First-principles data

We ran DFT (PBEsol) on NbTaP4 in P-1, no. 2 and found that its atomic volume is 15.6 Å3/atom.

We ran HSE06+D3(BJ) on Hf2ZrSe6 in P-31m, no. 162 and found that its theoretical electronic band gap is 1.10 eV.

When a (110)-oriented Pb4GeTe5 surface in I4, no. 79 (14.2 Å film) is calculated with HISS, the electron affinity χ is 3.26 eV.

When Pt_Ag (6-fold site) in Ag5Y in F-43m, no. 216 (1 in 20) is calculated with r2SCAN meta-GGA, the substitution energy is -1.07 eV.

When a (101) film of Ta3WRu2 (about 9 Å thick ({310} on the underlying cubic axes), with Co for the outermost Ru) is calculated with N12, the net spin moment is 0.00 μ_B/atom.

We ran DFT (PBEsol) on As_Sn in SnZnY2 in P-1, no. 2 (1 in 8) and found that its DOS within ~0.4 eV of E_F is 0.929 states/eV per atom.

We ran DFT (PBEsol) on the (11-20) surface of CaZrP2 in R3m (3.8 Å film) and found that its surface energy σ is 1.02 J m-2.

When Co3WTi2Ge3 in Amm2, no. 38 is calculated with HSE06 hybrid DFT, the net spin moment is 0.33 μ_B/atom.

When the (110) surface of NaAlSe2 in I-42d (11.7 Å film) is calculated with HSE06 hybrid DFT, the theoretical electronic band gap is 3.58 eV.

When Ga_Pt (next to 8 Al and 2 Cu) in Al8CuPt2Ru in P422, no. 89 (1 in 8) is calculated with HSE06 hybrid DFT (remark: doubtful: the cells may differ in a second way, such as a distortion that only some of them made, so their differences needn't come from the stated change), the DOS within ~0.4 eV of E_F is 0.347 states/eV per atom.

We ran PBEsol+D3 on a two-dimensional (2D) nanosheet of InLuI6 in C2, no. 5 (1 layer) and found that its m_e* is 0.85 mₑ.

We ran r2SCAN meta-GGA on Au2Cu2Al3InTe8 in C2 and found that its average distance from In to its 4 nearest neighbors is 2.795 angstrom and its average distance from Al to its 4 nearest neighbors is 2.652 angstrom.

We ran HSE06 hybrid DFT on Cd4Se3Te in Pc, no. 7 and found that its theoretical width of the largest electronic gap close to E_F is 1.424 eV and its theoretical energy gap between occupied and unoccupied states is 1.424 eV.

When the (001) surface of Hf3Zr2Ti2N7 in C2/m (13.9 Å film) is calculated with rev-vdW-DF2, the DOS within ~0.2 eV of E_F is 0.433 states/eV per atom.

We ran DFT (PBEsol) on Mg4Pd3Cu in C2/m and found that its DOS within ~0.4 eV of E_F is 0.363 states/eV per atom.

We ran HISS on In_Ir in Cu3Au-type Ir3V (1 in 24) and found that its DOS within ~0.4 eV of E_F is 0.339 states/eV per atom.

Measurements on SrAl4O7 (C2/c) find an optical gap of 5.11 eV (powder, doped with 15% Dy3+, combustion synthesis, UV absorption). We ran r2SCAN+D3(BJ) on Y_Sr in strontium dialuminate in C2/c, no. 15 (1 in 4) and found that its theoretical width of the largest electronic gap close to E_F is 4.466 eV and its theoretical energy gap between occupied and unoccupied states is 0.000 eV.

When Pt2Nb in I4/mmm, no. 139 is calculated with HSE06 hybrid DFT, the DOS within ~0.2 eV of E_F is 0.354 states/eV per atom and the average band velocity magnitude at E_F is 5.904 10⁵ m/s.

When SnGe2Si4C3 in Cm is calculated with OFR2 (remark: doubtful: it includes the strain energy of another functional's geometry), the formation enthalpy is 0.27 eV/atom.

We ran DFT (PBEsol) on YHOS in P21/m, no. 11 and found that its formation enthalpy is -2.14 eV/atom.

When a (110)-oriented Ru2MoSi surface in P4/mmm, no. 123 (6.0 Å film) is calculated with r2SCAN+SOC, the work function φ is 4.70 eV.

When Ni_Cu in chalcopyrite-type CuPN2 (1 in 16) is calculated with DFT-LDA, the theoretical energy gap between occupied and unoccupied states is 0.198 eV.

We ran HSE06 hybrid DFT on Al4NiPtRu2 in Pmm2, no. 25 and found that its DOS within ~0.4 eV of E_F is 0.176 states/eV per atom.

When a neutral Te vacancy (site 10 of 10) in Ta4WTe10 in Cm (45-atom cell) is calculated with rVV10, the DOS within ~0.4 eV of E_F is 0.742 states/eV per atom.

We ran HSE06 hybrid DFT on Ge_P (site 3 of 3) in GaIn5P3As3 in Pmm2, no. 25 (1 in 6) and found that its theoretical width of the largest electronic gap close to E_F is 0.464 eV and its theoretical energy gap between occupied and unoccupied states is 0.000 eV.

We ran HSEsol on a (10-10)-oriented Al2GaNi4Y surface in R-3m, no. 166 (5.8 Å film) (remark: doubtful: it includes the strain energy of another functional's geometry) and found that its surface energy σ is 2.00 J m-2.

When rock-salt ScSe in Fm-3m is calculated with r2SCAN+rVV10, the DOS within ~0.4 eV of E_F is 0.633 states/eV per atom.

When Mn substituting for Fe in Ba2FeTaO6 in Fm-3m (1 in 4) is calculated with HSE06 hybrid DFT (remark: not the ground state), the theoretical energy gap between occupied and unoccupied states is 0.000 eV, the net spin magnetization integrated over the cell is 19 μB and the highest spin magnetic moment among all atomic sites is 4.221 μB.

When Sn_Mg (4-fold site) in AlIn4Mg3Ba2 in C222, no. 21 (1 in 9) is calculated with DFT (PBEsol), the DOS within ~0.4 eV of E_F is 0.417 states/eV per atom.

In experiments on undoped GaN (zinc blende, F-43m), the band gap is 3.28 eV (direct). We ran HSE06 hybrid DFT on Ag_Ga in cubic gallium mononitride (1 in 16) and found that its theoretical width of the largest electronic gap close to E_F is 1.615 eV, its theoretical energy gap between occupied and unoccupied states is 0.000 eV, its net spin magnetization integrated over the cell is 2 μB and its highest spin magnetic moment among all atomic sites is 0.359 μB.

We ran r2SCAN meta-GGA on Ge substituting for C (site 3 of 8) in Ta3Si5C8 in P3m1 (3.12% Ge) and found that its DOS within ~0.4 eV of E_F is 0.269 states/eV per atom.

We ran r2SCAN meta-GGA on neutral V_Cu (site 2 of 2) in Cu3Ba2O5 in Cmmm, no. 65 (50-atom cell) and found that its DOS within ~0.4 eV of E_F is 0.262 states/eV per atom.